First-principles data

Within r2SCAN for the defects, against the other code's G0W0 band edges, rutile GeO2 in P42/mnm is found to have a p-type doping limit above the G0W0 VBM of 1.03 eV and a depth of the n-type pinning level below the G₀W₀ quasiparticle CBM of -1.06 eV.
CaO2 in I4/mcm was studied in r2SCAN+rVV10 for the defects, against the other code's G0W0 band edges, where its p-type doping limit above the G0W0 VBM equals -0.52 eV and its depth of the n-type pinning level below the G₀W₀ quasiparticle CBM equals 4.00 eV.
HgCaO2 in R-3m was studied in r2SCAN for the defects, against the other code's G0W0 band edges, where its p-type doping limit above the G0W0 VBM equals 0.24 eV and its depth of the n-type pinning level below the G₀W₀ quasiparticle CBM equals 0.21 eV.